First-principles data

Compound & Symmetry & Method & Average volume per atom [A^3/atom] \\
\hline
triclinic PtGeBr$_4$ & P$\bar{1}$, No. 2 & r2SCAN+rVV10 & 31.3 \\